* AlB3Sc (#63): r2SCAN magnitude of C_Q(Al) 11.3 MHz, highest ν_NQR(Al) 3.37 MHz
* AlIrLaZn2 (#44): r2SCAN magnitude of C_Q(Al) 8.03 MHz, highest ν_NQR(Al) 2.40 MHz
* La2ScAg3 (P4/mmm): r2SCAN magnitude of C_Q(Sc) 9.34 MHz, highest ν_NQR(Sc) 2.00 MHz
* KMgO9P3 (#146): r2SCAN magnitude of C_Q(Mg) 0.838 MHz, highest ν_NQR(Mg) 0.251 MHz, zz component of the P electric-field-gradient tensor in its principal axis system -8.33 ×10²¹ V/m², η of the EFG at P 0.45
* AlHf2Zn3 (#194): r2SCAN magnitude of C_Q(Zn) 10.5 MHz, highest ν_NQR(Zn) 3.12 MHz, zz component of the Al electric-field-gradient tensor in its principal axis system 1.47 ×10²¹ V/m², η of the EFG at Al 0.00, magnitude of C_Q(Al) 5.20 MHz, highest ν_NQR(Al) 1.56 MHz
* C10H14N2O8P2Zn2 (#14): r2SCAN+rVV10 magnitude of C_Q(Zn) 3.52 MHz, highest ν_NQR(Zn) 0.950 MHz, zz component of the P electric-field-gradient tensor in its principal axis system -1.08 ×10²¹ V/m², η of the EFG at P 0.34
* Br6IrMn (#162): r2SCAN+U+rVV10 magnitude of C_Q(Br) 282 MHz, highest ν_NQR(Br) 156 MHz
* BiCsRbTl (#44): r2SCAN+rVV10 magnitude of C_Q(Rb) 3.84 MHz, highest ν_NQR(Rb) 1.93 MHz, zz component of the Tl electric-field-gradient tensor in its principal axis system 52.2 ×10²¹ V/m², η of the EFG at Tl 0.03, zz component of the Bi electric-field-gradient tensor in its principal axis system 5.96 ×10²¹ V/m², η of the EFG at Bi 0.32
* AlBV (#63): r2SCAN magnitude of C_Q(Al) 3.36 MHz, highest ν_NQR(Al) 1.01 MHz, zz component of the B electric-field-gradient tensor in its principal axis system 0.42 ×10²¹ V/m², η of the EFG at B 0.40, magnitude of C_Q(B) 0.411 MHz, highest ν_NQR(B) 0.211 MHz
* ZrV2O7 (Pa-3): r2SCAN magnitude of C_Q(V) 2.94 MHz, highest ν_NQR(V) 0.630 MHz
* O4TaV (#65): r2SCAN+U magnitude of C_Q(V) 10.4 MHz, highest ν_NQR(V) 2.22 MHz
* Sc6GaAs2 (P-62m): r2SCAN magnitude of C_Q(As) 16.6 MHz, highest ν_NQR(As) 8.31 MHz
* BaCu4S4 (#87): r2SCAN magnitude of C_Q(Cu) 11.1 MHz, highest ν_NQR(Cu) 6.10 MHz, zz component of the S electric-field-gradient tensor in its principal axis system -6.13 ×10²¹ V/m², η of the EFG at S 0.59, magnitude of C_Q(S) 10.3 MHz, highest ν_NQR(S) 5.43 MHz
* ThPtGa (P-62m): r2SCAN magnitude of C_Q(Ga) 16.3 MHz, highest ν_NQR(Ga) 8.75 MHz
* Br4CsK2Li (#63): r2SCAN+rVV10 magnitude of C_Q(K) 0.596 MHz, highest ν_NQR(K) 0.309 MHz, zz component of the Li electric-field-gradient tensor in its principal axis system -0.03 ×10²¹ V/m², η of the EFG at Li 0.44, magnitude of C_Q(Li) 0.029 MHz, highest ν_NQR(Li) 0.015 MHz
* Pd2CuAg6 (C2/m): r2SCAN magnitude of C_Q(Cu) 1.67 MHz, highest ν_NQR(Cu) 0.891 MHz